At the r2SCAN+SOC level, Ba2CuSi (space group R3m) shows a theoretical bandgap of 0.00 eV. According to PBEsol, Cd$_{3}$Mg$_{4}$S$_{6}$Se (space group R3m, rhombohedral) has a theoretical bandgap of 1.86 eV.